PBEsol on rescaled r²SCAN geometries gives the C-C pair (interstitial C) in Cu in Fm-3m (108-site supercell, 3.79 Å apart, sharing 1 host neighbour, each C beside 6 Cu) (remark: not checked against measurements) a binding energy of the complex (positive if association is favoured) of 0.119 eV.